compound; system; functional; remark; result
WSi2 (C11b), (114)[1-10] symmetric tilt GB, P on W site; solute at the W site with the most free volume, 1 atom per 0.82 nm²; r2SCAN; "not checked against measurements; the solute relaxes over 1 Å off that site"; segregation energy from substitutional solution in the WSi2 bulk (negative when the solute is bound) -2.50 eV
S substituting for W at the coincidence interface of tetragonal WSi2(110) with Si-terminated 3C-SiC(111); substituting on the most open W site, one solute atom per 0.71 nm², matched at 4:9 surface cells, rotated by 0.2°, SiC strained by -1.7% and -2.5%; r2SCAN; "not checked against measurements; an idealized interface, with no sites tried inside the SiC; the solute relaxes over 1 Å off that site"; segregation energy from substitutional solution in the WSi2 bulk (negative when the solute is bound) -4.05 eV
arsenic on Si sites in the tetragonal WSi2(110) / Ta-terminated WC-type TaN(0001) coincidence interface; one impurity atom per 0.71 nm², near-coincidence match of 4:9 surface cells, in-plane rotation 0.2°, misfit accommodated by straining TaN 3.1% and 2.3%; PBEsol; "not checked against measurements; an idealized interface, with no sites tried inside the TaN"; segregation energy at the most stable site, relative to a substitutional site in bulk WSi2 (negative = favorable segregation) -0.44 eV
chlorine on Si sites in the tetragonal WSi2(110) / N-terminated TiN(111) coincidence interface; solute occupying the most compressed Si site, one per 0.71 nm², surface cells matched 4:9, rotated by 0.2°, TiN strained 1.2% and 0.4%; r2SCAN; "not checked against measurements; an idealized interface, with no sites tried inside the TiN; the solute relaxes over 1 Å off that site"; segregation energy from substitutional solution in the WSi2 bulk (negative when the solute is bound) -1.88 eV